Computed values

Calculations on interstitial Al in diamond cubic Si (space group Fd-3m) (charge +2, spin 1/2, about Td symmetry, nucleus: Si with 4 Si at 2.35 to 2.36 Å, 4.54 Å from the atom with the most spin, mean of 12 alike) with r²SCAN on HSE06 geometries yield a net spin within the atom's Voronoi cell of 0.009 electrons.

With PBEsol on HSE06 geometries, we obtain for P on C's site next to a vacancy of C in 4H-SiC (space group P63mc) (4H polytype, charge +2, spin 1/2, on the quasi-cubic site of C and the quasi-cubic site of C, about C1 symmetry, nucleus: Si with 2 C at 1.87 Å, 1 P at 2.21 Å and 1 Si at 2.63 Å, 3.23 Å from the atom with the most spin) a net spin within the atom's Voronoi cell of 0.127 electrons.

Calculations on Zr on the Si site paired with the O self-interstitial in α-quartz SiO2 (charge +2, spin 1, about C1 symmetry, nucleus: Zr with 5 O at 1.89 to 2.36 Å, part of the defect, 3.45 Å from the atom with the most spin) with PBEsol on HSE06 geometries yield a net spin within the atom's Voronoi cell of 0.000 electrons.

With HSE06, we obtain for Al on the Hf site paired with F on the O site in monoclinic HfO2 (charge +1, spin 1/2, on the O site with 3 Hf at a mean 2.08 Å, about C1 symmetry, nucleus: Hf with 7 O at 2.02 to 2.28 Å, 2.12 Å from the atom with the most spin) (remark: a lower, rearranged state exists) a net spin within the atom's Voronoi cell of -0.015 electrons, a net s-electron spin within the atom's projector augmented-wave sphere of -0.001 electrons, a p-orbital spin population in the atom's PAW sphere of -0.001 electrons and a d-projected spin magnetization within the atom's PAW sphere of -0.014 electrons.